{"formula": "dissociative attachment of a free electron to an isolated SCl molecule to form S⁻ and Cl", "xc": "B2GP-PLYP-D3(BJ)//ωB97X-D3(BJ)", "remark": "not checked against measurements", "thermochemical threshold energy at 0 K [eV]": 0.79}
{"formula": "dissociative attachment process e + HSO2 → H⁻ + SO2 in the gas phase", "xc": "CCSD(T)//ωB97X-D3(BJ)", "remark": "not checked against measurements", "thermochemical threshold energy at 0 K [eV]": -0.04}
{"formula": "gas-phase ion-pair formation e⁻ + SiF3(OtBu) → SiF2(OtBu)⁺ + F⁻ + e⁻", "xc": "ωB97M-V//ωB97X-D3(BJ)", "remark": "not checked against measurements", "thermochemical threshold energy at 0 K [eV]": 11.06}
{"formula": "gas-phase ion-pair formation e⁻ + SbMe2(NCO) → SbMe(NCO)⁺ + CH3⁻ + e⁻", "xc": "CCSD(T)//ωB97X-D3(BJ)", "remark": "not checked against measurements", "thermochemical threshold energy at 0 K [eV]": 10.23}
{"formula": "the gas-phase dissociative electron attachment e⁻ + ZnMe(OiPr) → ZnMe⁻ + OiPr", "xc": "CCSD(T)//ωB97X-D3(BJ)", "remark": "not checked against measurements", "thermochemical threshold energy at 0 K [eV]": 3.20}
{"formula": "gas-phase dissociative electron attachment e⁻ + HNEtMe → CH2NHMe⁻ + CH3", "case": "parent molecule: ethylmethylamine", "xc": "r²SCAN-D4//ωB97X-D3(BJ)", "remark": "not checked against measurements", "thermochemical threshold energy at 0 K [eV]": 3.73}
{"formula": "the gas-phase dissociative ionization e⁻ + SnHI → SnH + I⁺ + 2 e⁻", "xc": "PBE0-D3(BJ)//ωB97X-D3(BJ)", "remark": "not checked against measurements", "thermochemical threshold energy at 0 K [eV]": 13.11}
{"formula": "the gas-phase dissociative ionization e⁻ + Mo(NtBu)Br → MoBr⁺ + NtBu + 2 e⁻", "xc": "r²SCAN-D4//ωB97X-D3(BJ)", "remark": "not checked against measurements", "thermochemical threshold energy at 0 K [eV]": 12.76}
{"formula": "gas-phase EI fragmentation pathway ReOCl + e⁻ → ReO + Cl⁺ + 2e⁻", "xc": "B2GP-PLYP-D3(BJ)//ωB97X-D3(BJ)", "remark": "not checked against measurements; a ground state's spin is unsure; lacks the spin-orbit correction", "thermochemical threshold energy at 0 K [eV]": 17.57}
{"formula": "process e⁻ + SiO(OH) → SiO + OH⁻ (dissociative attachment, gas phase)", "xc": "CCSD(T)//ωB97X-D3(BJ)", "remark": "not checked against measurements", "thermochemical threshold energy at 0 K [eV]": 0.78}
{"formula": "SiCl2 + rearranged NiPr2⁺ + 2e⁻ channel in the electron ionization of gas-phase SiCl2(NiPr2)", "xc": "r²SCAN-D4//ωB97X-D3(BJ)", "remark": "not checked against measurements", "thermochemical threshold energy at 0 K [eV]": 7.48}
{"formula": "gas-phase EI fragmentation pathway TaO2H + e⁻ → Ta(O)H + O⁺ + 2e⁻", "xc": "r²SCAN-D4//ωB97X-D3(BJ)", "remark": "not checked against measurements; a ground state's spin is unsure", "thermochemical threshold energy at 0 K [eV]": 20.99}
{"formula": "dissociative attachment process e + PtOBr2 → Br⁻ + PtOBr in the gas phase", "xc": "CCSD(T)//ωB97X-D3(BJ)", "remark": "not checked against measurements; a ground state's spin is unsure", "thermochemical threshold energy at 0 K [eV]": -1.64}
{"formula": "gas-phase ion-pair formation e⁻ + MoCl4(NCMe) → MoCl3(NCMe)⁺ + Cl⁻ + e⁻", "case": "NCMe: acetonitrile", "xc": "r²SCAN-D4//ωB97X-D3(BJ)", "remark": "not checked against measurements", "thermochemical threshold energy at 0 K [eV]": 6.75}
{"formula": "gas-phase dissociative ionization e⁻ + nBuOH → CH3CH2CH2CH2O + H⁺ + 2 e⁻", "case": "parent molecule: 1-butanol", "xc": "r²SCAN-D4//ωB97X-D3(BJ)", "thermochemical threshold energy at 0 K [eV]": 17.73}
{"formula": "gas-phase dissociative electron attachment e⁻ + CuCp(C2Me2) → CuCp⁻ + MeC≡CMe", "case": "C2Me2: 2-butyne", "xc": "PBE0-D3(BJ)//ωB97X-D3(BJ)", "remark": "not checked against measurements; a structure keeps a stray imaginary mode", "thermochemical threshold energy at 0 K [eV]": 0.88}